Computed values

Ba3HfNb2O9 (P4/mmm); r²SCAN+rVV10; density of states within about 0.4 eV of the Fermi level: 0.174 states/eV per atom
orthorhombic Gd₃CoGe₂ (Pnma); PBE+U; net moment: 3.56 μB per atom
monoclinic NiCu₄ (C2/m), (001) biaxial strain, ε = -3%; WC; density of states within about 0.2 eV of the Fermi level: 0.433 states/eV per atom; energy relative to the unstrained cell: 15.83 meV/atom; mean in-plane stress, positive in tension: -8.055 GPa
tetragonal KZn₄As₃ (P4/mmm); HSE; theoretical smallest direct gap: 0.817 eV